Task: estimate the HISS result for PtCoRh4Al6 (space group Amm2, No. 38) (remark: doubtful: it includes the strain energy of another functional's geometry).
Answer: E_mix (ref. PtCo5Al6 and PtRh5Al6, both Cmmm) 46.73 meV atom⁻¹